DFT results

DFT-PBE predicts that ordered LiTa0.5Nb0.5O3 (C2, no. 5) has an average electron effective mass of 1.75 m0.

DFT-PBE predicts that LaYNb2O8 (P2) has an average electron effective mass of 1.92 m0.

DFT-PBE predicts that YAl3P3N (Cm) has an average electron effective mass of 0.49 m0.

rSCAN gives K2PdBrCl3 (Amm2, no. 38) an average electron effective mass of 0.90 m0.

GLLB-SC gives a 2D form of beta-gallium selenide (P63/mmc, no. 194) (1 layer) an average electron effective mass of 0.17 m0.

PBEsol+D3(BJ) gives MgHgSe2 (P-4m2) an average electron effective mass of 0.09 m0.

DFT-PBE gives La2YLuO6 (Cm, no. 8) an average electron effective mass of 1.15 m0.

PBE+D3(BJ) gives a 2D form of ZrSSe (P3m1, no. 156) (1 layer) an average electron effective mass of 0.41 m0.

vdW-DF gives Mg9ZnCd2O12 (C2/m, no. 12) an average electron effective mass of 0.35 m0.

DFT-PBEsol gives InGa3AlBP6 (P1, no. 1) an average electron effective mass of 0.36 m0.

DFT-PBEsol gives ordered Hf0.5Zr0.5Ge0.5Si0.5O4 (I-4, no. 82) an average electron effective mass of 1.52 m0.

WC gives HfSn2SiO8 (P-1, no. 2) an average electron effective mass of 0.29 m0.

DFT-PBEsol predicts that ordered Ba0.5Sr0.5HfO3 (Amm2, no. 38) has an average electron effective mass of 0.49 m0.

DFT-PBEsol predicts that Cu2InScO4 (P-3m1, no. 164) has an average electron effective mass of 0.49 m0.

DFT-PBEsol predicts that Ga10AlInP10As2 (P1) has an average electron effective mass of 0.23 m0.

rev-vdW-DF2 predicts that a 2D form of Ge2NBr (Pmn21, no. 31) (2 layers) has an average electron effective mass of 0.25 m0.

DFT (LDA) gives Bi3SbTe6 (Pm, no. 6) (remark: doubtful: the gap is so narrow that the bands may be inverted) an average electron effective mass of 0.09 m0.

r2SCAN+D3(BJ) predicts that a 2D form of copper(I) sulfate (Cu2SO4) (Fddd, no. 70) (1 layer) has an average electron effective mass of 0.89 m0.

DFT (LDA) predicts that a 2D form of Al4Ga2Se3S3 (remark: doubtful) has an average electron effective mass of 0.49 m0.

DFT-PBEsol predicts that Al2GaPAs2 (P1) (remark: doubtful) has an average electron effective mass of 0.33 m0.

r2SCAN+D3(BJ) predicts that Bi3SbS2Te3Se (Cm) has an average electron effective mass of 0.15 m0.

r2SCAN+D3(BJ) predicts that Sb2Se2Te (R-3m) has an average electron effective mass of 0.11 m0.

rSCAN predicts that CdIn2SeS3 (P1, no. 1) has an average electron effective mass of 0.20 m0.

DFT-r2SCAN predicts that In5GaAs2P4 (P1) has an average electron effective mass of 0.07 m0.

DFT-PBE gives YInAl2O6 (Imm2, no. 44) an average electron effective mass of 0.37 m0.

DFT-PBEsol gives ordered Cs0.5Rb0.5PbCl1.5I0.5Br (Pmm2, no. 25) an average electron effective mass of 0.24 m0.

PBE+D3(BJ) gives a 2D form of BiSbS3 (Cm, no. 8) (2 layers) an average electron effective mass of 0.41 m0.

GLLB-SC gives SnSi2Ge3 (Imm2, no. 44) an average electron effective mass of 0.28 m0.

DFT (LDA) gives a 2D form of WSSe (P-3m1, no. 164) (3 layers) an average electron effective mass of 0.57 m0.

DFT-PBEsol predicts that ordered AlSb0.25P0.75 (P-43m, no. 215) has an average electron effective mass of 0.23 m0.

r2SCAN+rVV10 gives Sn2PtS3Se3 (Cm) an average electron effective mass of 0.68 m0.

DFT-PBEsol gives CsYCdN2 (P222, no. 16) an average electron effective mass of 0.28 m0.